Formula & Symmetry & Case & Theory & Remark & Result & experiment \\
\hline
AlCu2Mo & P4/mmm & (110) slab, 7.9 Å film & LDA & doubtful: it includes the strain energy of another functional's geometry & surface formation energy 2.08 J/m^2 & - \\
MoZrS4 & P-6m2 & - & rev-vdW-DF2 & - & DOS near EF (about ±0.4 eV) 0.190 states/eV per atom & - \\
TaSn2S3Se3 & Cm & sheet, 2 layers & r2SCAN+D3(BJ)+SOC & doubtful & workfunction 5.52 eV & - \\
MgBr2 & - & sheet & r2SCAN+D3(BJ) & - & E_vac − E_CBM 1.89 eV & - \\
LiTaZr & P63/mmc & (10-10) slab, 16.5 Å film & optB86b-vdW & - & workfunction 3.56 eV & - \\
SrCdSnH2 & P3m1 & (11-20) surface, 11.9 Å film & HSE06 & - & calculated direct band gap 1.058 eV & - \\
ordered Hf0.5Ti0.5O2 & Pc & (010) slab, 9.8 Å film & LDA & - & ionization potential 8.01 eV & - \\
PbSe5Sn4 & I4/mmm & (100) slab, 6.5 Å film & r2SCAN & - & workfunction 4.37 eV & - \\
CuPSr & P63/mmc & - & r2SCAN & - & DOS near EF (about ±0.4 eV) 0.098 states/eV per atom & - \\
Co2Ta & R-3m & neutral Ta_{Co} defect (site 1 of 2), under +1% of biaxial strain in the (111) plane, 24-atom cell, Co-rich & PBE & doubtful: it includes the strain energy of another functional's geometry & ΔEf 1.79 eV & - \\
Ga2La & Cmmm & neutral V_{Ga} defect, under -2.4% of biaxial strain in the (11-20) plane, 24-atom cell, Ga-rich & MACE-MPA-0 (machine-learned potential) & - & ΔEf 1.55 eV & - \\
cubic perovskite barium titanate & - & - & rigid-ion Morse (force field) & - & polycrystalline shear modulus in the Voigt-Reuss-Hill approximation 87.75 GPa; Young's modulus (Voigt–Reuss–Hill average) 223.2 GPa; isotropic Poisson ratio (VRH) 0.272; aggregate compressional wave velocity VP 6.807 km/s; transverse wave speed cT in a polycrystalline solid 3.812 km/s; Debye temperature from elastic wave velocities 539.7 K & Young's modulus 120 GPa (cubic, ceramic, above Tc); BaTiO3 (P4mm): shear modulus 38 GPa (ceramic, 298 K, about 99% dense, ultrasonic), Poisson's ratio 0.3 (ceramic, poled, 5.55 g/cm3), longitudinal speed of sound 5.47 km/s (thickness mode of piezoelectric plate), transverse speed of sound 3160 m/s (298 K, poled ceramic, constant D) \\
ordered GeS0.5Te0.25Se0.25 & Pm & - & r2SCAN+rVV10 & doubtful: the cell and its end members may not have kept one structure & alloy formation enthalpy from the P21/m parent compounds Ge2SSe and Ge2STe 3.632 meV/atom & - \\
Cd2MgO3 & P3m1 & (11-20) slab, 3.5 Å film & HSE06 & - & calculated energy gap 3.07 eV & - \\
CoNiSi4 & Imma & neutral Co_{Ni} defect (site 1 of 2), 24-atom cell, from the pure elements & PBEsol & doubtful: it includes the strain energy of another functional's geometry & ΔEf -0.26 eV & - \\
La2MnFeSi2 & P-4m2 & - & PBE & - & DOS near EF (about ±0.4 eV) 0.948 states/eV per atom; near-EF spin polarization -40.62 %; maximum local spin moment 1.832 μ_B & - \\